DFT results

Q: What does r2SCAN with HSE06 band edges give for Rh on the Ga site (RhGa) in ZnInGaO<sub>4</sub> (space group R3m, no. 160) (remark: such peaks were too low in GaN)?
A: The emission peak if radiative (electron capture at charge +1) is 0.96 eV.

Task: estimate the CCSD(T)//ωB97X-D3(BJ) result for the gas-phase dissociative electron attachment e⁻ + BH(NH3) → B(NH3)⁻ (as loosely held pieces) + H (remark: not checked against measurements; a ground state's spin is unsure; spin-contaminated).
Answer: thermochemical threshold energy at 0 K -0.12 eV

Task: estimate the rev-vdW-DF2//r2SCAN+rVV10 result for the reaction [C5H14NSi]* + Hf(OiPr)4 → OiPr* + [C5H14NSi]Hf(OiPr)3* (Hf(OiPr)4 = tetraisopropoxohafnium) at a full inhibitor layer of (dimethylamino)trimethylsilane (bound by SiMe3(NMe2) → SiC5H14N* + ½ H2; 1.9 per nm²) on Ru (0001), bare (1.57 nm² supercell) (remark: not checked against measurements; an unconfirmed saddle).
Answer: transition-state energy (relative to the separated reactants) 1.60 eV and activation barrier (from the adsorbed state) 1.80 eV

Q: What does RPBE ΔSCF on r2SCAN+rVV10 geometries give for an O atom (in O3Ru; bonded to Ru, and to 2 Ni of the surface) of reacted RuO4 (split into O3Ru (on Ni and Si) and O (on Si)) on bare Pnma-NiSi(010) (shortest cell edge along b) (at a coverage of 0.89/nm²) (remark: its lab check passed, but had no case like this; the thin slab distorts; the surface is metastable, as it has a lower form; other products may be lower)?
A: The core-level O 1s binding energy (from the Fermi level, calibrated to one measured line) is 529.79 eV.

Q: What does ωB97M-V//ωB97X-D3(BJ) give for the gas-phase dissociation Pd(OAc)⁺ → Pd + OAc⁺ (rearranged) (remark: not checked against measurements)?
A: The dissociation energy at 0 K is 1.79 eV.

Task: estimate the r2SCAN+rVV10 result for acetic acid adsorbed on TiN(111), with a full layer of O in the places of the next N (molecular adsorbate, areal density 1.08 nm⁻²) (remark: not checked against measurements; an idealized termination; at best metastable, as a reacted form is lower in r2SCAN+rVV10; a bond of the surface opens).
Answer: adsorption energy (negative if bound) -0.83 eV

Task: estimate the r2SCAN+rVV10 result for a rearranged F-bearing amorphous SiO<sub>2</sub> surface in which 2.1 O atoms per nm² have each been replaced by 2 F (1.45 nm² surface cell) (remark: from a provisional projection; one patch of a glass that a learned potential made).
Answer: mean F-Si ICOHP (added F bonded to 1 Si) -9.11 eV and mean F-Si bond order ICOBI (added F bonded to 1 Si) 0.68

Q: What does DFT-r2SCAN give for Zr on the Ru site (ZrRu) in B2 RuAl (remark: not checked against measurements)?
A: The isotropic principal value of the elastic dipole (positive if it expands the crystal) is 14.7 eV.

Task: estimate the optB88-vdW//rev-vdW-DF2 result for HBr adsorbed on Mo(110) precovered with 6.2 Br per nm² (1.12 nm² cell) (remark: the same calculation in rev-vdW-DF2 missed its lab check on clean surfaces).
Answer: adsorption energy (negative if bound) -0.49 eV and change in adsorption energy from the clean surface (positive if weaker) 0.01 eV

Task: estimate the DFT-HSE06 result for the Al interstitial (Al<sub>i</sub>) in wurtzite GaN (charge state +3).
Answer: distance from Al to Ga (the 4th to 6th nearest Ga) 2.54 Å and stretching force constant between Al and Ga (the 4th to 6th nearest Ga) 6.7 eV/Å²

Task: estimate the DFT-r2SCAN result for the Rh interstitial (Rh<sub>i</sub>) in β-Si<sub>3</sub>N<sub>4</sub> (space group P6<sub>3</sub>/m, no. 176) (overall spin moment 1 μB when the defect charge is +2, 2 μB when it is +1) (remark: such energies were too low in their lab check).
Answer: vertical emission energy if radiative (electron capture at charge +2) 4.06 eV and vertical photoionization energy (hole release from charge +2) 0.93 eV

Task: estimate the HSE06-D3(BJ) on r2SCAN+rVV10 geometries result for a bilayer of GaSe-type In2SSe (Se-In-In-S from the bottom) on InSe sliding from AbbA BccB to AbbA CaaC stacking (atomic planes listed from the bottom, A/B/C for anions, layers strained to share one in-plane unit cell) (remark: not checked against measurements).
Answer: change in the electrostatic potential step (vacuum above minus below) 6.9 mV and switchable 2D polarization (half the magnitude of the change in the vertical dipole per area) 0.030 pC/m

Task: estimate the HSE06 on r2SCAN geometries result for a Ga atom (bonded to 4 O at 1.85 to 1.90 Å) (the lower in coupling of 2 such) in amorphous 2:2:1 indium-gallium-zinc oxide (pristine, quenched model 7) (remark: such values missed their lab check; a learned potential made the glass).
Answer: quadrupole coupling C_Q of ⁷¹Ga 11.3 MHz

Task: estimate the HSE06-D3(BJ)//r2SCAN+rVV10 result for the reaction Hf(dmae)2* + 2 Cl* → Hf vacancy + HfCl2(dmae)2(g) (dmae = 2-dimethylaminoethoxide) at a top Hf atom (originally bonded to 4 O and 3 Cl) on chlorinated m-HfO<sub>2</sub>(-111) with 9.2 Cl/nm² (1.31 nm² surface cell) (remark: not checked against measurements; includes the strain of a crowded layer; may include a rearrangement of the surface).
Answer: desorption energy of the etch product 2.47 eV

Task: estimate the PBEsol (partly with r2SCAN force constants) + T-matrix and Boltzmann transport result for Hf on the Si site (HfSi) in 4H-SiC (space group P6<sub>3</sub>mc, no. 186) (4H structure, k site of the Si sublattice, charge state 0, n<sub>def</sub> = 1e20 cm⁻³, isotropic average) (remark: the same calculation in r2SCAN missed its lab check; from a small supercell, whose images affect the defect strongly).
Answer: lattice thermal conductivity at 300 K (with only the defect's mass change) 136 W/(m K) and lattice thermal conductivity at 300 K (with only the defect's force-constant change) 231 W/(m K)

Task: estimate the harmonic transition-state theory on RPBE//rev-vdW-DF2 result for the loss of one H atom from adsorbed CHOH to the Co/Si-terminated CoSi<sub>2</sub>(110) surface, leaving HCO* and H*.
Answer: log10 of the forward rate constant in s⁻¹ (200 °C) 5.9, log10 of the forward rate constant in s⁻¹ (300 °C) 7.0, log10 of the forward rate constant in s⁻¹ (400 °C) 7.8 and log10 of the backward rate constant in s⁻¹ (300 °C, per site at unit coverages) 4.6

Task: estimate the DFT (LDA) result for rutile TiO2 with 2 Sc for Ti and 1 O vacancy in 8 formula units (lowest arrangement found, (110) film clamped to the lattice of MoO2, space group Cm, the ideal rutile cell's axes a ≤ b) (remark: the same calculation in r2SCAN+rVV10 missed its lab check; for one orientation of the dopants; r2SCAN+rVV10 missed a lab check of how strain shifts anatase's soft mode; undoped rutile TiO2 comes out much too soft).
Answer: soft-mode frequency along a 171 cm-1, soft-mode frequency along b 171 cm-1, soft-mode frequency along c 353 cm-1, soft-mode share of the ionic permittivity along a 0.39, soft-mode share of the ionic permittivity along b 0.41 and soft-mode share of the ionic permittivity along c 0.53

Task: estimate the r2SCAN+rVV10 result for an antiparallel bilayer of GaS sliding from AbbA BaaB to AbbA CbbC stacking (stacking sequence read from the bottom up, capital letters denote anions) (remark: not checked against measurements).
Answer: interlayer binding energy (in AbbA BaaB stacking) 15.34 meV/Å², sliding barrier (out of AbbA BaaB stacking) 14.48 meV per unit cell, sliding barrier per area (out of AbbA BaaB stacking) 1.307 meV/Å² and sliding barrier (out of AbbA CbbC stacking) 11.09 meV per unit cell

Q: What does optB88-vdW//r2SCAN+rVV10 give for the reaction SiMe3(NMe2) → SiMe3* + NMe2* (SiMe3(NMe2) = (dimethylamino)trimethylsilane) on Ir (111), bare (1.02 nm² supercell) (remark: not checked against measurements; a structure isn't fully relaxed)?
A: The reaction energy (from the separated reactants to the adsorbed products, with the surface annealed) is -1.44 eV.

Q: What does ωB97M-V//ωB97X-D3(BJ) give for the gas-phase dissociation RuOCl2⁻ → RuCl2⁻ + O (remark: not checked against measurements; unsure, as CCSD(T) disagrees)?
A: The dissociation energy at 0 K is 4.40 eV.

Q: What does r2SCAN+rVV10 give for Ru adatom on freestanding 1H-MoS<sub>2</sub> (monolayer, ε = 4% biaxial tension) with one S vacancy on each side, nearest to each other (where the atom settles on the sheet) (remark: this method missed its lab check)?
A: The distance from the sheet's mid-plane is 1.22 Å.

Task: estimate the PBE0-D3(BJ)//ωB97X-D3(BJ) result for gaseous TiHF (name: fluorohydridotitanium) (remark: the singlet is spin-contaminated, so the true gap is probably about twice this).
Answer: electronic energy of the singlet relative to the triplet 0.40 eV

Task: estimate the scalar-relativistic ωB97M-V result for a free pair of neutral neon and strontium atoms (lowest-energy state found, with respect to the isolated atoms) (remark: not checked against measurements).
Answer: interaction energy (3 Å apart) 0.122 eV, interaction energy (3.25 Å apart) 0.069 eV and interaction energy (3.5 Å apart) 0.034 eV

Task: estimate the HISS result for nitrogen incorporated in place of oxygen in an amorphous In-Ga-O network (In-to-Ga ratio of 3 to 1) (parent site O, CN = 4: Ga (1.91 Å), In (2.20, 2.21, 2.33 Å)) (remark: a learned potential made the glass; not checked against measurements, and a related check on crystals missed; a single hole may be bound too weakly; one site in one model).
Answer: transition level below conduction band (+1/0) 0.20 eV, transition level below conduction band (0/-1) 1.68 eV, transition level above valence band (+1/0) 3.02 eV and transition level above valence band (0/-1) 1.53 eV